Simulation summary

Ca$_2$ZnGa$_7$ (P$\bar{4}$m2, tetragonal), point defect $\mathrm{Ga_{Ca}}$[0], supercell size: 30 atoms; HISS; density of states within about 0.4 eV of the Fermi level: 0.199 states/eV per atom